We ran r2SCAN+U on CoMnP₂O₇ (P1) (at a temperature of 300 K) and found that its four-phonon share of heat-carrying phonon scattering in per cent is 31.
We ran r2SCAN on Sm₂(CN₂)₃ (C2/m) (at a temperature of 600 K) and found that its four-phonon share of heat-carrying phonon scattering in per cent is 14.
When C₂H₆N₄O₄PRb (Fdd2) (at a temperature of 300 K) is calculated with r2SCAN+rVV10, the four-phonon share of heat-carrying phonon scattering in per cent is 10 and the percentage of lattice thermal conductivity from wave-like tunnelling is 31.
We ran r2SCAN on MgSO₄·H₂O (C2/c) (at a temperature of 300 K) and found that its four-phonon share of heat-carrying phonon scattering in per cent is 12 and its percentage of lattice thermal conductivity from wave-like tunnelling is 7.